First-principles data

DFT (PBEsol) gives LaPb$_{3}$ intermetallic (Pm$\bar{3}$m) (remark: doubtful) a mean Fermi velocity ⟨v$_{F}$⟩ of 5.220 10⁵ m/s.
DFT (PBE) gives Ge$_{3}$C (P3m1) (ε$_{biax}$ = -0.8% in the (0001) plane) (remark: doubtful) a mean Fermi velocity ⟨v$_{F}$⟩ of 4.619 10⁵ m/s.
DFT (PBEsol) gives TlGaBi$_{2}$ intermetallic (P3m1) (remark: doubtful) a mean Fermi velocity ⟨v$_{F}$⟩ of 3.267 10⁵ m/s.
DFT (PBEsol) predicts that InBi intermetallic (R$\bar{3}$m) (remark: doubtful) has a mean Fermi velocity ⟨v$_{F}$⟩ of 11.64 10⁵ m/s.
revPBE gives TaCuIrCo (Pmmm) a mean Fermi velocity ⟨v$_{F}$⟩ of 4.306 10⁵ m/s.
DFT-LDA gives NiAs-type ScTe (ε$_{biax}$ = +1% in the (0001) plane) (remark: doubtful) a mean Fermi velocity ⟨v$_{F}$⟩ of 3.379 10⁵ m/s.
rVV10 gives In$_{2}$NP (P$\bar{6}$m2) a mean Fermi velocity ⟨v$_{F}$⟩ of 2.243 10⁵ m/s.
r2SCAN meta-GGA predicts that Ru$_{2}$FePb intermetallic (Fm$\bar{3}$m) has a mean Fermi velocity ⟨v$_{F}$⟩ of 4.372 10⁵ m/s and a largest on-site spin moment of 3.362 Bohr magnetons.
r2SCAN+rVV10 predicts that cobalt iron selenide (CoFeSe$_{2}$) (P$\bar{4}$m2) has a mean Fermi velocity ⟨v$_{F}$⟩ of 3.833 10⁵ m/s.
PBE+SOC predicts that cubic ReO$_{3}$ has a mean Fermi velocity ⟨v$_{F}$⟩ of 8.240 10⁵ m/s.
DFT (PBE) predicts that InGaNSb (R3m) ((0001)-plane biaxial strain: +2.4%, cell clamped out of plane) (remark: doubtful) has a mean Fermi velocity ⟨v$_{F}$⟩ of 3.961 10⁵ m/s.
r2SCAN meta-GGA gives hcp Sn (P6$_{3}$/mmc) (pressurized to 3 GPa) (remark: doubtful) a mean Fermi velocity ⟨v$_{F}$⟩ of 13.69 10⁵ m/s.